Crystal & System & Method & Remark & ΔHf (q = +2) [eV] & ΔHf (q = +1) [eV] \\
\hline
O vacancy near the SiO2/GaN interface, polar faces of GaN & 5.9 Å deep in a-SiO2 on N-face GaN (000-1), interface 2, 2 Si neighbours, Fermi level at the GaN valence-band maximum, chemical potential from the O2 molecule & HSE06 & one site in one model; includes a wider rearrangement of the stack; not converged with the cell's size; not checked against measurements & 1.24 & 3.89 \\